Calculated properties

1. LaCo2B2 in I4/mmm, -3% biaxial strain in the (001) plane, other dimensions held: r²SCAN c-axis resistivity–mean free path product 10.85 10⁻¹⁶ Ω m², E_strain 31.22 meV atom⁻¹, average in-plane stress (σ_xx + σ_yy)/2 (tensile > 0) -13.26 GPa
2. Ba2AgAuO4 in C2/m: HSE ΔE_f -1.45 eV atom⁻¹
3. BeZn2Te3 in Imm2, no. 44: GGA-PBEsol (remark: without LO-TO splitting) highest-frequency Γ mode without LO–TO splitting 452 cm⁻¹
4. Pb2Sn3HgSe6 in Cm: GGA-PBEsol lowest zone-center optical phonon frequency (negative if imaginary) 26.69 cm⁻¹